Computed values

c-In2O3, F substituting for O next to N substituting for O, charge +1, spin 1/2, about C1 symmetry, nucleus: In with 5 O at 2.13 to 2.26 Å and 1 N at 2.20 Å, 2.2 Å from the atom with the most spin / HSE06 hybrid DFT / e²Qq/h of ¹¹⁵In -86.9 MHz / EFG asymmetry parameter η 0.46 / atomic spin population (Voronoi partitioning) -0.006 electrons / Ns↑ − Ns↓ in the atom's PAW sphere -0.006 electrons / PAW-sphere p spin population of the atom -0.006 electrons / Nd↑ − Nd↓ in the atom's PAW sphere 0.001 electrons
InGaZnO4 (space group P2/m), Al on Zn's site next to N on O's site, Ga and Zn ordered in rows, charge +1, spin 1/2, on the O site with 2 Ga and 2 Zn at a mean 2.03 Å, about Cs symmetry, nucleus: In with 6 O at 2.15 to 2.23 Å, 3.19 Å from the atom with the most spin / DD-PBE0 on HSE06 geometries / e²Qq/h of ¹¹⁵In 129 MHz / atomic spin population (Voronoi partitioning) -0.002 electrons